compound  case  theory  result
Heusler Ni$_{2}$MnSb  -  WC  density of states N(E) averaged over approximately E$_{F}$ ± 0.2 eV 0.587 states/eV per atom; average band velocity magnitude at E$_{F}$ 4.316 10⁵ m/s; spin polarization near E$_{F}$ -10.76 %; largest atomic spin magnetic moment 3.597 Bohr magnetons
CsCl-type potassium iodide  biaxial ε$_{∥}$ = +2.4%, (110) plane  rSCAN  orientationally averaged effective hole mass (harmonic average) 0.861 m₀